Simulation summary

| formula | space group | system | theory | remark | result |
|---|---|---|---|---|---|
| TiMoS3Se | P3m1 | - | optPBE-vdW | - | lowest optical phonon at the zone centre (negative if imaginary) 22.13 cm⁻¹ |
| Sr2Ca2P2S | I4/mmm | - | PBEsol | - | lowest optical phonon at the zone centre (negative if imaginary) -62.97 cm⁻¹ |
| MgZnS2 | I-42d | ε_[110] = +2%, uniaxial | PBEsol | - | lowest optical phonon at the zone centre (negative if imaginary) 98.52 cm⁻¹ |
| MnP-type NiSi | - | - | GFN1-xTB (tight binding) | doubtful: it relaxed to a cell whose proportions differ from the given one's by over 8% | lowest optical phonon at the zone centre (negative if imaginary) 74.46 cm⁻¹ |
| hcp Au | - | - | r2SCAN | - | lowest optical phonon at the zone centre (negative if imaginary) 37.50 cm⁻¹ |
| Gd2Si2O7 | C2/m | pressure: 10 GPa | r2SCAN | - | lowest optical phonon at the zone centre (negative if imaginary) 67.83 cm⁻¹ |
| Zn2PCl2 | C2/m | on the lattice of Hg2PCl2 | r2SCAN | - | lowest optical phonon at the zone centre (negative if imaginary) -59.20 cm⁻¹; mean electronic relative permittivity 5.127; long-wavelength refractive index (mean over directions) 2.264 |
| orthorhombic TiPd martensite | - | - | LDA | - | lowest optical phonon at the zone centre (negative if imaginary) 75.66 cm⁻¹ |